Computed values

cubic CaMoO3 (space group Pm-3m, No. 221), at 20 GPa by PBE+SOC → calculated bandgap energy 0.0 eV
PbSiS3 (space group R3c), +2% uniaxial strain along [0001], other dimensions held by PBEsol → calculated bandgap energy 1.5 eV